Task: estimate the PET-OMAD-S (machine-learned potential) result for orthorhombic BaSe3 (barium triselenide) [Aea2].
Answer: formation energy -1.00 eV/atom

Task: estimate the r²SCAN+D3(BJ)-ATM result for tetragonal CuHg2GaS4 [I-4].
Answer: formation energy -0.52 eV/atom